DFT results

layered hexagonal AlN co-doped with 8.33 cat% Zn and 8.33 cat% Zr, held flat (in-plane cell vectors of the wurtzite phase's (0001) plane scaled by -2% biaxial strain, one special quasi-random Al40Zn4Zr4N48 cell) was studied in LDA (remark: not checked against measurements), where its energy relative to the wurtzite film equals 480.3 meV per formula unit. GaN with 33.3% cation-site Lu doping in the layered-hexagonal (h-BN-type) phase, layers held planar (in-plane cell vectors of the wurtzite phase's (0001) plane scaled by 0% biaxial strain, one special quasi-random Ga32Lu16N48 cell) was studied in PBEsol (remark: not checked against measurements), where its energy relative to the wurtzite film equals 323.7 meV per formula unit. layered hexagonal (held flat) GaN with Mg on 16.7% of the cation sites and Hf on 16.7% of the cation sites (clamped to the wurtzite phase's (0001) plane at +2% biaxial strain, one quasi-random Ga32Mg8Hf8N48 cell) was studied in r2SCAN (remark: not checked against measurements), where its energy relative to the wurtzite film equals 251.7 meV per formula unit. Within r²SCAN+rVV10, layered hexagonal (held flat) AlN with Ca on 16.7% of the cation sites and Hf on 16.7% of the cation sites (clamped to the wurtzite phase's (0001) plane at -1% biaxial strain, one quasi-random Al32Ca8Hf8N48 cell) (remark: not checked against measurements) is found to have an energy relative to the wurtzite film of 372.7 meV per formula unit. Within r²SCAN+rVV10, layered hexagonal AlN co-doped with 16.7 cat% Ca and 16.7 cat% Zr, held flat (in-plane cell vectors of the wurtzite phase's (0001) plane scaled by +2% biaxial strain, one special quasi-random Al32Ca8Zr8N48 cell) (remark: not checked against measurements) is found to have an energy relative to the wurtzite film of 198.0 meV per formula unit. Within HSE06 on r²SCAN+rVV10 geometries, layered hexagonal (held flat) ZnO with Cd on 25% of the cation sites (clamped to the wurtzite phase's (0001) plane at +2% biaxial strain, one quasi-random Zn36Cd12O48 cell) (remark: not checked against measurements) is found to have an energy relative to the wurtzite film of 174.4 meV per formula unit. layered hexagonal (held flat) AlN with Mg on 16.7% of the cation sites and Hf on 16.7% of the cation sites (clamped to the wurtzite phase's (0001) plane at +2% biaxial strain, one quasi-random Al32Mg8Hf8N48 cell) was studied in LDA (remark: not checked against measurements), where its energy relative to the wurtzite film equals 101.5 meV per formula unit.